Within PBEsol on HSE06 geometries, an O vacancy with added N (charge -1; 6.8 Å into the amorphous In3GaZn2O8 from the interface; nearest its centre are N at 0.0 Å, In at 2.1 Å and In at 2.1 Å) in a stack of amorphous Al2O3 film on amorphous In3GaZn2O8 (remark: atoms' shifts narrowly missed their lab check; one small model of the interface; includes a wider rearrangement of the stack) is found to have a defect-induced In 3d BE shift without final-state effects (one atom 2.1 Å from the defect center, lower signed value of the 2 site types there) of -0.23 eV, an initial-state contribution to the defect-induced In 3d binding-energy shift ΔE_B of an individual atom 2.1 Å from the defect center (algebraically higher of 2 distinct shifts at that distance) of -0.05 eV, a defect-induced In 3d BE shift without final-state effects (one atom 2.2 Å from the defect center, lower signed value of the 2 site types there) of -0.30 eV, an initial-state contribution to the defect-induced In 3d binding-energy shift ΔE_B of an individual atom 2.2 Å from the defect center (algebraically higher of 2 distinct shifts at that distance) of -0.11 eV, an initial-state shift in the 1s binding energy of one oxygen atom caused by the defect centered 2.7 Å away of -0.36 eV and an initial-state shift in the 1s binding energy of one oxygen atom caused by the defect centered 2.8 Å away of -0.01 eV.